DFT results

compound	case	theory	remark	Sharvin-corrected specific resistance [fΩ m²]	R̄ (incident from bottom Re) [%]	average electron reflection coefficient, incident from the top W [%]	areal Landauer conductance [×10¹⁵ S/m²]
Re/W interface with (0001)_hcp ∥ (110)_bcc	stacking from bottom to top, 15:14 coincidence cell, strain ≤ 0.7%, close-packed rows rotated by 11° from one crystal to the next	r²SCAN + Landauer transport	this method missed its lab check; an idealized interface; may not be converged	1.21	69.3	42.6	0.4640